DFT results

With r²SCAN+rVV10, we obtain for MgInAlAs2Te (space group Cc) a net magnetic moment of 0.0 μB per atom.
Calculations on erbium oxyfluoride (ErOF) (space group Pnma) with r²SCAN (remark: 4f moments left out) yield a net magnetic moment of 0.0 μB per atom.
Calculations on AgAlI4 (space group P-42c) with r²SCAN+rVV10 yield a net magnetic moment of 0.0 μB per atom.
Calculations on Zn10Ti19O48 (space group C2) with HSE06 yield a net magnetic moment of 0.0 μB per atom.